First-principles data

## tetragonal SrMg5N2Sb2 (I4/mmm)
PET-OMAD-S (machine-learned potential) results
remark: doubtful: the cell and its end members may not have kept one structure
Sr3NSb–Mg3NSb mixing energy (Pm-3m endmembers as reference): 54.15 meV/atom

## tetragonal SrMg2NSb (P4/mmm)
DFT-LDA results
remark: doubtful: the cell and its end members may not have kept one structure
Sr3NSb–Mg3NSb mixing energy (Pm-3m endmembers as reference): 92.22 meV/atom